DFT results

With r2SCAN with a full core hole, we obtain for a hydroxyl's O at interstitial H (charge +1) in a-InGaZnO4 model prepared by cooling at 3 K/ps (remark: such values missed their lab check; a learned potential made the glass; some sites include a lasting rearrangement of the glass) a mean O K-edge absorption onset over 33 sites (cross-section threshold 0.25 Mb, 1 eV broadening, calibrated to the measured ZnO peak) of 533.49 eV, a min E_onset of the O K edge (33 sites, σ_abs = 0.25 Mb, broadening 1 eV, aligned to exp. ZnO peak) of 532.75 eV, an O K-edge onset (σ = 0.25 Mb, 1 eV broadening, calibrated to expt. ZnO peak, max. of 33 sites) of 534.06 eV, a 1σ width of the distribution of O K-edge absorption onset energies over 33 sites of 0.35 eV, a site-averaged O K-edge XANES onset energy (3 sites with 2 In nearest neighbors, 0.25 Mb cross-section criterion, 1 eV broadening, energy scale aligned with the measured ZnO peak) of 533.18 eV and a mean O K-edge onset energy of the 5 sites coordinated by 2 In and 1 Zn (at a cross section of 0.25 Mb, 1 eV broadening, aligned to the experimental ZnO peak) of 533.40 eV.
With LAK with a full core hole on r2SCAN geometries, we obtain for an O atom (neighbours Zn at 1.93 Å (which has 4 O), Zn at 1.97 Å (4 O), In at 2.11 Å (6 O), Zn at 2.11 Å (4 O)) in non-crystalline In-Zn oxide of metal composition In:Zn = 1:1 (non-defective cell, melt-quench realization 5, spectrum broadened by 1 eV, photon energies calibrated using the experimental ZnO peak) (remark: such values missed their lab check; a learned potential made the glass) an E_onset (O K-edge, σ = 0.25 Mb) of 532.10 eV, an intensity-weighted mean energy of the O K-edge absorption (528–548 eV) of 538.35 eV and a photon energy at the only peak of the oxygen K-edge X-ray absorption spectrum of 535.4 eV.
Calculations on an O atom (neighbours In at 2.11 Å (which has 5 O), In at 2.20 Å (5 O), In at 2.21 Å (5 O), In at 2.30 Å (4 O); 2.7 Å from the defect) at an O vacancy (charge 0; the missing O was bonded to 4 In; nearest metals In at 1.5 Å, In at 1.9 Å, In at 2.4 Å, In at 2.6 Å and In at 3.7 Å) in amorphous 10:1:1 indium-gallium-zinc oxide (broadened by 1 eV, energy scale aligned to the experimental peak of ZnO) with r2SCAN with half a core hole (remark: such values missed their lab check; a learned potential made the glass; includes a lasting rearrangement of the glass) yield an E_onset (O K-edge, σ = 0.25 Mb) of 531.13 eV, an intensity-weighted mean energy of the O K-edge absorption (528–548 eV) of 538.10 eV, an O K-edge XANES peak energy (peak 1 of 4) of 533.7 eV, a photon energy of O K-edge absorption peak 2 of 4 of 536.4 eV, an oxygen K-edge NEXAFS peak position (3rd peak out of 4) of 538.9 eV and an O K-edge XANES peak energy (peak 4 of 4) of 543.5 eV.
Calculations on an O atom (neighbours Ga at 1.84 Å (which has 4 O), Ga at 1.86 Å (4 O), Zn at 1.99 Å (4 O)) in non-crystalline Ga-Zn oxide of metal composition Ga:Zn = 5:1 (non-defective cell, melt-quench realization 4, spectrum broadened by 1 eV, photon energies calibrated using the experimental ZnO peak) with LAK with a full core hole on r2SCAN geometries (remark: such values missed their lab check; a learned potential made the glass) yield an E_onset (O K-edge, σ = 0.25 Mb) of 532.91 eV, an intensity-weighted mean energy of the O K-edge absorption (528–548 eV) of 538.71 eV, an O K-edge XANES peak energy (peak 1 of 3) of 535.0 eV, a photon energy of O K-edge absorption peak 2 of 3 of 544.3 eV and an oxygen K-edge NEXAFS peak position (3rd peak out of 3) of 546.9 eV.
Calculations on an O atom (neighbours Ga at 1.85 Å (which has 5 O), Ga at 1.91 Å (6 O), In at 2.07 Å (6 O)) in non-crystalline In-Ga oxide of metal composition In:Ga = 1:2 (non-defective cell, melt-quench realization 1, spectrum broadened by 1 eV, photon energies calibrated using the experimental ZnO peak) with r2SCAN with a full core hole (remark: such values missed their lab check; a learned potential made the glass) yield an E_onset (O K-edge, σ = 0.25 Mb) of 532.21 eV, an intensity-weighted mean energy of the O K-edge absorption (528–548 eV) of 539.11 eV, an O K-edge XANES peak energy (peak 1 of 5) of 533.7 eV, a photon energy of O K-edge absorption peak 2 of 5 of 534.8 eV, an oxygen K-edge NEXAFS peak position (3rd peak out of 5) of 538.8 eV and an O K-edge XANES peak energy (peak 4 of 5) of 540.5 eV.
With r2SCAN with half a core hole, we obtain for an O atom (neighbours Zn at 1.96 Å (which has 5 O), Zn at 1.99 Å (5 O), In at 2.11 Å (6 O), In at 2.25 Å (6 O)) in amorphous 2:1:2 indium-gallium-zinc oxide (non-defective cell, melt-quench realization 7, spectrum broadened by 1 eV, photon energies calibrated using the experimental ZnO peak) (remark: such values missed their lab check; a learned potential made the glass) an E_onset (O K-edge, σ = 0.25 Mb) of 531.77 eV, an intensity-weighted mean energy of the O K-edge absorption (528–548 eV) of 539.04 eV, an O K-edge XANES peak energy (peak 1 of 4) of 533.3 eV, a photon energy of O K-edge absorption peak 2 of 4 of 536.5 eV, an oxygen K-edge NEXAFS peak position (3rd peak out of 4) of 540.0 eV and an O K-edge XANES peak energy (peak 4 of 4) of 545.6 eV.
With r2SCAN with half a core hole, we obtain for an O atom (neighbours Ga at 1.86 Å (which has 4 O), Ga at 1.88 Å (4 O), In at 2.07 Å (5 O)) in amorphous In-Ga-Zn oxide (In:Ga:Zn = 3:2:1) (defect-free, quenched sample 2, 1 eV broadening, energy scale calibrated to ZnO's measured peak) (remark: such values missed their lab check; a learned potential made the glass) an E_onset (O K-edge, σ = 0.25 Mb) of 532.74 eV, an intensity-weighted mean energy of the O K-edge absorption (528–548 eV) of 539.03 eV, an O K-edge XANES peak energy (peak 1 of 3) of 537.1 eV, a photon energy of O K-edge absorption peak 2 of 3 of 539.0 eV and an oxygen K-edge NEXAFS peak position (3rd peak out of 3) of 545.9 eV.
With r2SCAN with half a core hole, we obtain for an O atom (neighbours Ga at 1.89 Å (which has 4 O), Ga at 1.97 Å (4 O), In at 2.20 Å (5 O); 1.97 Å from the defect) at an O vacancy (charge +2; the missing O was bonded to 1 In and 2 Ga; nearest metals Ga at 2.0 Å, In at 2.0 Å, Ga at 3.0 Å, Ga at 3.1 Å and Ga at 3.5 Å) in amorphous 2:3:1 indium-gallium-zinc oxide (broadened by 1 eV, energy scale aligned to the experimental peak of ZnO) (remark: such values missed their lab check; a learned potential made the glass) an E_onset (O K-edge, σ = 0.25 Mb) of 531.79 eV, an intensity-weighted mean energy of the O K-edge absorption (528–548 eV) of 538.70 eV, an O K-edge XANES peak energy (peak 1 of 4) of 533.7 eV, a photon energy of O K-edge absorption peak 2 of 4 of 536.9 eV, an oxygen K-edge NEXAFS peak position (3rd peak out of 4) of 539.5 eV and an O K-edge XANES peak energy (peak 4 of 4) of 543.3 eV.
With r2SCAN with half a core hole, we obtain for an O atom (neighbours Zn at 1.93 Å (which has 4 O), Zn at 1.95 Å (4 O), Zn at 2.00 Å (4 O), In at 2.22 Å (5 O)) in amorphous In-Ga-Zn oxide (In:Ga:Zn = 2:1:3) (defect-free, quenched sample 5, 1 eV broadening, energy scale calibrated to ZnO's measured peak) (remark: such values missed their lab check; a learned potential made the glass) an E_onset (O K-edge, σ = 0.25 Mb) of 531.65 eV, an intensity-weighted mean energy of the O K-edge absorption (528–548 eV) of 538.88 eV, an O K-edge XANES peak energy (peak 1 of 3) of 534.7 eV, a photon energy of O K-edge absorption peak 2 of 3 of 538.1 eV and an oxygen K-edge NEXAFS peak position (3rd peak out of 3) of 541.6 eV.
With LAK with a full core hole on r2SCAN geometries, we obtain for an O atom (neighbours Ga at 1.78 Å (which has 4 O), Ga at 1.80 Å (4 O); 3.77 Å from the defect) at an O vacancy (charge 0; the missing O was bonded to 1 In and 2 Ga; nearest metals Ga at 1.4 Å, Ga at 1.5 Å, In at 3.3 Å, In at 3.4 Å and Ga at 3.5 Å) in amorphous In-Ga-Zn oxide (In:Ga:Zn = 1:2:1) (1 eV broadening, energy scale calibrated to ZnO's measured peak) (remark: such values missed their lab check; a learned potential made the glass; includes a lasting rearrangement of the glass) an E_onset (O K-edge, σ = 0.25 Mb) of 531.64 eV, an intensity-weighted mean energy of the O K-edge absorption (528–548 eV) of 538.57 eV, an O K-edge XANES peak energy (peak 1 of 4) of 534.3 eV, a photon energy of O K-edge absorption peak 2 of 4 of 537.8 eV, an oxygen K-edge NEXAFS peak position (3rd peak out of 4) of 544.4 eV and an O K-edge XANES peak energy (peak 4 of 4) of 547.1 eV.
With r2SCAN with a full core hole, we obtain for an O atom (neighbours Ga at 1.86 Å (which has 4 O), Ga at 1.88 Å (5 O), Ga at 2.10 Å (5 O)) in non-crystalline In-Ga oxide of metal composition In:Ga = 1:5 (non-defective cell, melt-quench realization 2, spectrum broadened by 1 eV, photon energies calibrated using the experimental ZnO peak) (remark: such values missed their lab check; a learned potential made the glass) an E_onset (O K-edge, σ = 0.25 Mb) of 532.46 eV, an intensity-weighted mean energy of the O K-edge absorption (528–548 eV) of 538.99 eV, an O K-edge XANES peak energy (peak 1 of 3) of 534.5 eV, a photon energy of O K-edge absorption peak 2 of 3 of 538.5 eV and an oxygen K-edge NEXAFS peak position (3rd peak out of 3) of 546.3 eV.
With LAK with a full core hole on r2SCAN geometries, we obtain for an O atom (neighbours Zn at 1.92 Å (which has 4 O), Zn at 1.94 Å (4 O), Zn at 1.96 Å (4 O), Zn at 2.02 Å (4 O)) in non-crystalline In-Zn oxide of metal composition In:Zn = 1:5 (non-defective cell, melt-quench realization 2, spectrum broadened by 1 eV, photon energies calibrated using the experimental ZnO peak) (remark: such values missed their lab check; a learned potential made the glass) an E_onset (O K-edge, σ = 0.25 Mb) of 532.14 eV, an intensity-weighted mean energy of the O K-edge absorption (528–548 eV) of 538.47 eV, an O K-edge XANES peak energy (peak 1 of 2) of 534.5 eV and a photon energy of O K-edge absorption peak 2 of 2 of 537.0 eV.
Calculations on an O atom (neighbours Zn at 2.09 Å (which has 5 O), In at 2.13 Å (5 O), In at 2.18 Å (6 O), In at 2.19 Å (6 O)) in non-crystalline In-Zn oxide of metal composition In:Zn = 2:1 (quench 3, defect-free, rearranged to lower energy, 1 eV broadening, energies calibrated to expt. ZnO peak) with LAK with a full core hole on r2SCAN geometries (remark: such values missed their lab check; a learned potential made the glass) yield an E_onset (O K-edge, σ = 0.25 Mb) of 531.61 eV, an intensity-weighted mean energy of the O K-edge absorption (528–548 eV) of 538.34 eV, an O K-edge XANES peak energy (peak 1 of 3) of 533.7 eV, a photon energy of O K-edge absorption peak 2 of 3 of 535.8 eV and an oxygen K-edge NEXAFS peak position (3rd peak out of 3) of 537.9 eV.
Calculations on an O atom (neighbours Zn at 1.89 Å (which has 3 O), Zn at 1.99 Å (5 O), Zn at 2.00 Å (4 O), In at 2.23 Å (5 O)) in amorphous In-Ga-Zn oxide (In:Ga:Zn = 1:3:6) (defect-free, quenched sample 5, 1 eV broadening, energy scale calibrated to ZnO's measured peak) with r2SCAN with a full core hole (remark: such values missed their lab check; a learned potential made the glass) yield an E_onset (O K-edge, σ = 0.25 Mb) of 531.90 eV, an intensity-weighted mean energy of the O K-edge absorption (528–548 eV) of 538.49 eV, an O K-edge XANES peak energy (peak 1 of 3) of 533.0 eV, a photon energy of O K-edge absorption peak 2 of 3 of 535.5 eV and an oxygen K-edge NEXAFS peak position (3rd peak out of 3) of 538.7 eV.